DFT results

## initially clean SrO-terminated tetragonal SrTiO3(001) slab with 5.0 HCl per square nanometre adsorbed, surface area of 1.21 nm² per cell
r2SCAN+rVV10 results
remark: a rebuilt layer, which a real surface needn't reach; from a provisional projection
mean Cl-Sr ICOHP (added Cl bonded to 3 Sr): -1.00 eV
mean Cl-Sr bond order ICOBI (added Cl bonded to 3 Sr): 0.14